DFT results

formula & symmetry & functional & remark & result \\
\hline
Sr$_2$Sn & Fm-3m & AK13 & doubtful & hole mass (harmonic mean over directions) 0.996 m_e \\
TaIrSi & F-43m & GGA-PBEsol & - & hole mass (harmonic mean over directions) 0.685 m_e; shear modulus (Hill average) 90.11 GPa; Young's modulus (Hill average) 239.1 GPa; elastic constant C11 317.9 GPa; elastic constant C12 186.0 GPa \\
BeAgAuSiS4 & I-4 & r2SCAN+SOC & - & hole mass (harmonic mean over directions) 1.101 m_e \\
ordered Ba$_{0.2}$Sr$_{0.6}$Ca$_{0.2}$O & Cm & HSEsol+SOC & doubtful & hole mass (harmonic mean over directions) 0.847 m_e \\
SrCa$_2$O$_3$ & P-3m1 & GGA-PBEsol & - & hole mass (harmonic mean over directions) 0.812 m_e; shear modulus (Hill average) 70.76 GPa; Young's modulus (Hill average) 173.8 GPa; elastic constant C11 196.5 GPa; elastic constant C12 59.92 GPa \\
Cs2PdBr3Cl & Amm2 & AM05 & doubtful & hole mass (harmonic mean over directions) 3.863 m_e \\
ordered Mg$_{0.5}$Cd$_{0.5}$SiP$_2$ & I-4 & LMBJ & doubtful & hole mass (harmonic mean over directions) 0.445 m_e \\
ordered Zn$_{0.5}$Cd$_{0.5}$SnSb$_2$ & I-4 & HSE & doubtful: the gap is so narrow that the bands may be inverted & hole mass (harmonic mean over directions) 0.048 m_e \\
Sb$_2$S$_2$Te & C2/m & TM & doubtful & hole mass (harmonic mean over directions) 0.664 m_e \\
NaLiS & P4$_2$/mmc & r²SCAN & doubtful & hole mass (harmonic mean over directions) 0.980 m_e \\
ordered ZnSe$_{0.8}$Te$_{0.2}$ & R3m & GGA-PBEsol & - & hole mass (harmonic mean over directions) 0.242 m_e; shear modulus (Hill average) 27.61 GPa; Young's modulus (Hill average) 71.99 GPa; elastic constant C11 104.4 GPa; elastic constant C12 42.12 GPa \\
KPbSb & P6$_3$mc & LDA (VWN) & doubtful: the gap is so narrow that the bands may be inverted & hole mass (harmonic mean over directions) 0.300 m_e \\